Simulation summary

crystal & symmetry & method & result \\
\hline
Bi₄Se₄ICl₃ & Pm, no. 6 & r2SCAN meta-GGA & mean electron effective mass 0.41 m_e \\
TiNb4 & C2/m & r2SCAN+rVV10 & density of states within about 0.2 eV of the Fermi level 1.367 states/eV per atom \\